Calculated properties

| Formula | Case | Theory | Remark | Result |
|---|---|---|---|---|
| substitutional Ge_(1−x)S_x (Fd-3m, x = 3.12%, [S] = 1.4×10²¹ cm⁻³) | regularly spaced neutral dopants, constrained to the pristine r2SCAN cell, no SO coupling, CBM assigned to the L point | HSE06 on r2SCAN geometries | not checked against measurements; its carriers are neither clearly free nor bound | ΔEV on doping (host-core aligned) -0.202 eV; unfolded spectral weight of the valence band maximum 91 %; S character at the top of the valence band 2.9 % |
| Si(100)-(2×1), with one H on each dimer atom | O atom (in C5H7NiO2; bonded to C and Ni; one of 2 alike) of the adsorbed product of the step Si-H* + Ni(acac)2 → Si-Ni(acac)* + Hacac, coverage 0.85 per nm² | r2SCAN ΔSCF on r2SCAN+rVV10 geometries | not checked against measurements; the product may have lower forms | core-level O 1s binding-energy shift (relative to O bonded to C and Ni in gaseous Ni(acac)2) -1.28 eV; initial-state part of the O 1s shift (relative to O bonded to C and Ni in gaseous Ni(acac)2) 0.22 eV; final-state (screening) part of the O 1s shift (relative to O bonded to C and Ni in gaseous Ni(acac)2) -1.50 eV |
| Rh (fcc) sigma-9 (221)[1-10] symmetric tilt boundary containing Zn | 0.87 nm² per solute atom | DFT-r2SCAN | not checked against measurements; the host has moments that may be an artifact | ΔE_seg,FS from substitutional bulk Rh, minimum-energy site on either fracture surface, negative if bound -0.80 eV |
| aqueous [WOF5]⁻ + H⁺ + e⁻ → [WF5(OH)]⁻ | - | ωB97M-V/SMD//B3LYP-D4 with 12 explicit outer waters | the method's mean absolute error on like measurements is 0.19 V; a species often fell apart among outer waters | E° vs SHE -0.47 V |